DFT results

r²SCAN run on Sr₂Sb₂Te (space group No. 139), (100)-oriented surface, d_slab = 6.4 Å (remark: doubtful) finished: density of states within about 0.2 eV of the Fermi level = 0.486 states/eV per atom
WC run on RhPd5 (space group Cmmm) finished: density of states within about 0.2 eV of the Fermi level = 2.093 states/eV per atom
r²SCAN+SOC run on AgInSn₂ (space group No. 123), (110)-oriented surface, d_slab = 11.7 Å finished: density of states within about 0.2 eV of the Fermi level = 0.425 states/eV per atom
GGA-PBEsol run on SnSb₃ (space group No. 166) finished: density of states within about 0.2 eV of the Fermi level = 0.344 states/eV per atom
GGA-PBEsol run on LaSc₂Ga₂ (space group No. 139), (100)-oriented surface, d_slab = 8.8 Å finished: density of states within about 0.2 eV of the Fermi level = 1.239 states/eV per atom
HSE06 run on MnP-type IrSi, (110)-oriented surface, d_slab = 8.4 Å finished: density of states within about 0.2 eV of the Fermi level = 0.325 states/eV per atom
LDA run on HfNbS2Te2 (space group P2/m) finished: density of states within about 0.2 eV of the Fermi level = 0.544 states/eV per atom
HSE12+SOC run on MgScHfFe (space group No. 99), (110)-oriented surface, d_slab = 6.5 Å (remark: doubtful) finished: density of states within about 0.2 eV of the Fermi level = 0.545 states/eV per atom
LDA run on NiAgCu2 (space group R-3m), (11-20) surface, 7.9 Å film finished: density of states within about 0.2 eV of the Fermi level = 0.625 states/eV per atom, spin polarisation near the Fermi level = -23.73 %, largest spin moment on one atom = 0.385 μB
HSE06 run on YPd₂Si (space group No. 194) finished: density of states within about 0.2 eV of the Fermi level = 0.360 states/eV per atom
HSE06 run on Ti5Ru4Al (space group P4/mmm), (110) surface, 6.5 Å film finished: density of states within about 0.2 eV of the Fermi level = 0.542 states/eV per atom
GGA-PBEsol run on Zr2Co2Sn, (100) film, about 11 Å thick (on the ordered crystal's own axes), with Ir for the outermost Co finished: density of states within about 0.2 eV of the Fermi level = 0.665 states/eV per atom